First-principles data

* free-standing (101) slab of polar orthorhombic (Pca21) ZrO$_{2}$ with 4 cation layers, polar axis along c, clean surfaces: one-shot HSE06 on r2SCAN+rVV10 orbitals and geometries (remark: not checked against measurements; the k-mesh can miss a band edge) electron affinity χ of the positively poled surface, referenced to the bulk conduction band minimum 0.98 eV, EA (bulk band edge, negative polar face) 1.96 eV
* free-standing (100) slab of polar orthorhombic (Pca21) Hf$_{0.5}$Zr$_{0.5}$O$_{2}$ with 4 cation layers, polarization along c, alternating Hf and Zr planes, 2 O per 26 Å² cell on each surface replaced by 2 F each: HSE06 on r2SCAN+rVV10 geometries (remark: not checked against measurements; the k-mesh can miss a band edge) electron affinity χ of the positively poled surface, referenced to the bulk conduction band minimum 4.64 eV, EA (bulk band edge, negative polar face) 4.70 eV
* free-standing (011) slab of polar orthorhombic (Pca21) HfO$_{2}$ with 4 cation layers, polar axis [001], positive face: F⁻ added, negative face: O → F, 1 each per 37 Å²: one-shot HSE06 on r2SCAN+rVV10 orbitals and geometries (remark: not checked against measurements; the k-mesh can miss a band edge) electron affinity χ of the positively poled surface, referenced to the bulk conduction band minimum 3.12 eV, EA (bulk band edge, negative polar face) 1.23 eV